Simulation summary

Y2TiNiSi2 [P-4m2, no. 115]; DFT (PBEsol); DOS near EF (about ±0.2 eV): 0.958 states/eV per atom; spin polarization near EF: -16.89 %; maximum local spin moment: 0.192 μB
sinoite (disilicon dinitride oxide), +2.4% shear deformation between [100] and [010]; HSE06 hybrid DFT; calculated minimum direct band gap: 6.606 eV; direction-averaged hole mass mh (harmonic mean): 2.111 m₀; E(ε) − E(0): 1.724 meV per atom; shear stress component: 1.926 GPa
Au6ZnGa [Cmmm, no. 65], +0.75% shear deformation between [010] and [100]; BLYP; DOS near EF (about ±0.2 eV): 0.289 states/eV per atom
Ru5Ni [Cmmm]; DFT-LDA; calculated bandgap: 0.0 eV
Fe3Ni [Immm, no. 71], under 8 GPa; PBEsol+SOC; DOS near EF (about ±0.2 eV): 1.195 states/eV per atom; maximum local spin moment: 2.456 μB; largest absolute orbital contribution to an atom's magnetic moment: 0.053 μB
MoPt3Te8 [C2/m, no. 12]; r2SCAN+rVV10; density ρ: 9.202 g/cm^3; average nearest-neighbor distance ⟨dNN⟩: 2.700 angstrom; cell parameter a: 23.23 angstrom; b: 3.931 angstrom; lattice parameter c: 7.024 angstrom; conventional unit-cell parameter β: 106.7 deg
MoCo3Pt2Ni2 [P-4m2, no. 115], under 4 GPa; DFT-LDA; magnetic moment: 0.6 μ_B/atom
ordered LaTa0.5Nb0.5O4 [C2, no. 5], (100) in-plane biaxial strain of +0.8%; SCAN; effective mass of electrons: 2.66 m₀